Simulation summary

Formula  Symmetry  Functional  Result
Zn4TeS3  P-43m  r2SCAN+rVV10  elongation of the equilibrium shape 1; flatness of the equilibrium shape 1; share of the equilibrium shape on its main form of face 99 %; mean surface energy of the equilibrium shape 0.53 J/m²; formation energy of a 5 nm particle -0.716 eV per atom; sphericity of the equilibrium shape 0.907
rhombohedral HgGaSbTe  R3m, rhombohedral  r2SCAN+rVV10  elongation of the equilibrium shape 1.11; flatness of the equilibrium shape 1; share of the equilibrium shape on its main form of face 53 %; mean surface energy of the equilibrium shape 0.43 J/m²; formation energy of a 5 nm particle -0.067 eV per atom; sphericity of the equilibrium shape 0.90
orthorhombic Ti5Pd  Cmmm, orthorhombic  r2SCAN+rVV10  elongation of the equilibrium shape 1.04; flatness of the equilibrium shape 1; share of the equilibrium shape on its main form of face 26 %; mean surface energy of the equilibrium shape 2.194 J/m²; formation energy of a 5 nm particle 0.099 eV per atom; sphericity of the equilibrium shape 0.97
tetragonal GdHgSn2  P4/mmm, tetragonal  r2SCAN meta-GGA  elongation of the equilibrium shape 1.02; flatness of the equilibrium shape 1; mean surface energy of the equilibrium shape 0.62 J/m²; formation energy of a 5 nm particle -0.320 eV per atom; sphericity of the equilibrium shape 0.93
orthorhombic Y3Pt  Pnma, orthorhombic  r2SCAN meta-GGA  elongation of the equilibrium shape 1.07; flatness of the equilibrium shape 1.042; share of the equilibrium shape on its main form of face 23 %; mean surface energy of the equilibrium shape 1.12 J/m²; formation energy of a 5 nm particle -0.514 eV per atom; sphericity of the equilibrium shape 0.97
orthorhombic Ru7IrO16  Immm, orthorhombic  r2SCAN meta-GGA  elongation of the equilibrium shape 1.11; flatness of the equilibrium shape 1.02; mean surface energy of the equilibrium shape 1.477 J/m²; formation energy of a 5 nm particle -1.036 eV per atom; sphericity of the equilibrium shape 0.90
tetragonal SrMg2In2  I4/mmm, tetragonal  r2SCAN+rVV10  elongation of the equilibrium shape 1.04; flatness of the equilibrium shape 1; share of the equilibrium shape on its main form of face 42 %; mean surface energy of the equilibrium shape 0.86 J/m²; formation energy of a 5 nm particle -0.190 eV per atom; sphericity of the equilibrium shape 0.96
tetragonal Ta5Sb4  I4/m, tetragonal  r2SCAN+rVV10  elongation of the equilibrium shape 1.68; flatness of the equilibrium shape 1; share of the equilibrium shape on its main form of face 60 %; mean surface energy of the equilibrium shape 1.264 J/m²; formation energy of a 5 nm particle 0.004 eV per atom; sphericity of the equilibrium shape 0.87
tetragonal LaPdGa6  P4/mmm, tetragonal  r2SCAN+rVV10  elongation of the equilibrium shape 1.04; flatness of the equilibrium shape 1; share of the equilibrium shape on its main form of face 42 %; mean surface energy of the equilibrium shape 1.168 J/m²; formation energy of a 5 nm particle -0.417 eV per atom; sphericity of the equilibrium shape 0.95
rhombohedral Zr4O  R-3, rhombohedral  r2SCAN+rVV10  elongation of the equilibrium shape 1.03; flatness of the equilibrium shape 1; share of the equilibrium shape on its main form of face 32 %; mean surface energy of the equilibrium shape 2.076 J/m²; formation energy of a 5 nm particle -0.937 eV per atom; sphericity of the equilibrium shape 0.96
SrZnO2  Pnma  r2SCAN+rVV10  elongation of the equilibrium shape 1.02; flatness of the equilibrium shape 1.02; share of the equilibrium shape on its main form of face 38 %; mean surface energy of the equilibrium shape 1.13 J/m²; formation energy of a 5 nm particle -2.252 eV per atom; sphericity of the equilibrium shape 0.914
tetragonal Hf2Zr2O  P4/mmm, tetragonal  r2SCAN+rVV10  elongation of the equilibrium shape 1.02; flatness of the equilibrium shape 1; mean surface energy of the equilibrium shape 2.04 J/m²; formation energy of a 5 nm particle -0.892 eV per atom; sphericity of the equilibrium shape 0.94; share of the equilibrium shape on {001} 16.8 %